According to r2SCAN-D4//ωB97X-D3(BJ), the gas-phase dissociative ionization e⁻ + Ru(C2H4)(CO) → Ru(CO)⁺ + C2H4 + 2 e⁻ (remark: not checked against measurements; a ground state's spin is unsure) has a thermochemical reaction threshold ΔE(0 K) of 9.41 eV.